Calculated properties

GGA-PBEsol gives orthorhombic Ga2Al2N3Sb (Cmm2) a bulk modulus of 122 GPa.
r2SCAN meta-GGA predicts that tetragonal La3O4I (P4/mmm) has a computed smallest direct gap of 3.323 eV.
r2SCAN meta-GGA predicts that triclinic Lu3CuO6 (P-1) (uniaxial [100] strain of +1%) (remark: without LO-TO splitting) has a highest zone-center phonon of 647 cm⁻¹.
r2SCAN meta-GGA predicts that monoclinic BaSrPb4Te6 (C2/m) has a mean electronic relative permittivity of 12.71 and a long-wavelength refractive index (mean over directions) of 3.565.
GGA-PBEsol predicts that orthorhombic Sr2IrRhN2 (Pmmm) has a density of states within about 0.2 eV of the Fermi level of 0.349 states/eV per atom, a shear modulus (Hill average) of 54.52 GPa, a Young's modulus (Hill average) of 141.1 GPa, a Poisson's ratio (Hill average) of 0.294, a longitudinal speed of sound in a polycrystal of 4.944 km/s and a transverse speed of sound in a polycrystal of 2.671 km/s.
PET-OMAD-S (machine-learned potential) predicts that hexagonal ZrLiSi (P-6m2) (remark: without LO-TO splitting) has a highest zone-center phonon of 553 cm⁻¹.
GGA-PBEsol gives orthorhombic CsMgAuSe2 (Cmme) a formation energy of -0.95 eV per atom.
GGA-PBEsol predicts that tetragonal Mg6RhAg (I4/mmm) has a formation energy of -0.19 eV per atom.